Calculated properties

| formula | space group | case | method | result |
|---|---|---|---|---|
| Sc3C2 | R-3m | - | r²SCAN+rVV10 | ratio of the second-largest to the largest principal plasma energy 1; solar absorptance of a flat surface 61 %; T_vis (daylight, 10 nm thick film) 34 %; −Re(ε)/Im(ε) at a wavelength of 633 nm 0.00; spectral reflectance at 633 nm 41 %; ΔR between polarizations at 633 nm 10 points |
| BeZnGe2As4 | I-42m, no. 121 | - | r²SCAN+rVV10 | ρ 5.18 g/cm³; energy relative to competing phases 14 meV per atom; atomisation energy per atom 3.46 eV atom⁻¹ |
| Ba2AuInO4 | P4/mmm, no. 123 | - | r²SCAN | net magnetization 0.0 μB per atom |
| NaCd2InS4 | Pmn2_1, no. 31 | - | HSE06 | calculated Eg (direct) 2.62 eV; ρ 3.89 g/cm³; energy relative to competing phases 5 meV per atom |
| La3OsSi2 | Pnma | - | anisotropic Eliashberg theory in PBEsol | superconducting transition temperature from anisotropic Eliashberg theory 8.1 K |
| Ge3Te4 | Pnma | - | r²SCAN | B0 24 GPa |
| In3AsP2 | Imm2 | temperature: 300 | r²SCAN+rVV10 | largest eigenvalue of κ_lat (r2SCAN, phonon BTE, T = 300 K) 39.26 W/(m·K); lattice contribution to the thermal conductivity at room temperature (directional average, single isotope per element, r2SCAN + BTE) 38.85 W/(m·K); fractional four-phonon contribution to the inverse lifetime of heat-carrying phonons at room temperature from Boltzmann transport theory at the r2SCAN level 29.0 %; phonon mean-free-path at a normalised accumulated thermal conductivity of 0.5 at room temperature (Peierls–Boltzmann equation, r²SCAN) 977.9 nm; κph,a (300 K, r2SCAN BTE) 39.26 W/(m·K); r2SCAN lattice thermal conductivity κL in the b direction at room temperature from the phonon Boltzmann equation 38.80 W/(m·K) |
| (111) La5Pt2 surface | C2/c, no. 15 | - | r²SCAN | E_surf 0.9 J/m2 |
| Co2Ru | Fd-3m | - | r²SCAN | modulus of rigidity (G) 103 GPa; E 270 GPa |
| Er2Be2GeO7 | P-42_1m, no. 113 | - | r²SCAN | phonon mean-free-path at a normalised accumulated thermal conductivity of 0.5 at room temperature (Peierls–Boltzmann equation, r²SCAN) 74.2 nm; lattice contribution to the thermal conductivity at room temperature (directional average, single isotope per element, r2SCAN + BTE) 4.44 W/(m·K); fractional four-phonon contribution to the inverse lifetime of heat-carrying phonons at room temperature from Boltzmann transport theory at the r2SCAN level 10.1 % |
| TiNb4C4 | I4/m, no. 87 | - | OFR2 | net magnetization 0.0 μB per atom |
| Ge8Se7S | P-1 | - | r²SCAN+D4 | largest principal value of the lattice thermal conductivity tensor at room temperature from r²SCAN with van der Waals interactions 7.0 W/(m·K) |